First-principles data

compound & system & theory & remark & ΔE$_{ads}$ (negative means binding) [eV] \\
\hline
tricarbonyl(2,3-dimethylbutadiene)ruthenium adsorbed on α-cristobalite SiO2(101) with 2.4 OSiMe3 and 2.4 OH per nm² & molecular adsorbate, areal density 0.61 nm⁻² & rev-vdW-DF2//r2SCAN+rVV10 & not checked against measurements; distant slab atoms move, so it may depend on the cell's size; one of several forms of this termination & -0.55 \\